When the Ba3Sc2Te2O12 (10-10) surface (P-6m2) is calculated with r2SCAN, the surface energy is 0.83 J m-2.
We ran r2SCAN on the (010) surface of BaAl3 intermetallic (Cmcm) and found that its surface energy is 0.83 J m-2.
When the (001) surface of Tm2RuAl intermetallic (P4/mmm) is calculated with r2SCAN, the surface energy is 1.35 J m-2.
We ran r2SCAN on the Ba2As7Br (111) surface (P2_1/m) and found that its surface energy is 0.23 J m-2.
We ran r2SCAN on the (02-21) surface of copper hafnium tantalum oxide (Cu3HfTa3O12) (R-3) and found that its surface energy is 1.20 J m-2.
We ran r2SCAN on the (021) surface of titanium iron aluminum antimonide (Ti3Fe3AlSb3) (Imm2) (non-spin-polarized) (remark: may be polar) and found that its surface energy is 1.62 J m-2.
When the (011) surface of beryllium titanium nitride (BeTiN2) (Pna2_1) is calculated with r2SCAN, the surface energy is 1.80 J m-2.
When the (110) surface of AuSb16F47 (Cm) is calculated with r2SCAN+rVV10, the surface energy is 0.35 J m-2.
We ran r2SCAN on the (010) surface of Ti7Al13 intermetallic (Pmmm) and found that its surface energy is 1.92 J m-2.
We ran r2SCAN on the (0001) surface of LiTi2SiO2 (P63/mmc) and found that its surface energy is 1.12 J m-2.
When the (001) surface of TiSi39C40 (Pm) is calculated with r2SCAN (remark: may be polar), the surface energy is 3.98 J m-2.
When the (001) surface of cerium manganese nitride (Ce2MnN3) (Immm) is calculated with PBEsol, the surface energy is 1.37 J m-2.